DFT results

## amorphous SiO₂ surface model (OH coverage = 4.1 nm⁻²), band of the symmetric C-H stretch of CH3 bonded to N (2 modes per cell) at the reacting site after the step O-H* + O-Hf(NEtMe)3* → (O)2Hf(NEtMe)2* + HNEtMe (earlier: Hf(NEtMe)4 binds at O-H and loses NEtMe as HNEtMe), cell covering 1.5 square nanometres
rev-vdW-DF2 results
remark: one small patch, and a learned potential made the glass; the product may have lower forms
mean internuclear distance r of the bonds taking part in the stretch: 1.108 Å

## H-covered Si(001)-2×1, band of the Si-H stretch of SiH bonded to three Si (2 modes per cell) at the reacting site after the step H* + H* → H2(g) (with one atom from each of two neighbouring top atoms that aren't dimerised (SiH-H and SiH-H); each site atom also has an outer H), 2.4 nm² cell
rev-vdW-DF2 results
remark: the product may have lower forms
mean internuclear distance r of the bonds taking part in the stretch: 1.505 Å